Computed values

With r2SCAN ΔSCF on r2SCAN+rVV10 geometries, we obtain for a C atom (in a molecule with no bond to the surface; bonded to 2 H and 2 C; 1.3 Å below the adsorbate-free surface's top heavy atom) of intact adsorbed BuSH on amorphous SiO2 with 4.1 OH per nm² (coverage 0.69 per nm²) (remark: its lab check passed, but had no case like this; one small patch, and a learned potential made the glass; the surface is metastable, as it has a lower form) an EB(C 1s) (adsorbate-free surface E_vac = 0, calibrated to one experimental line) of 289.86 eV.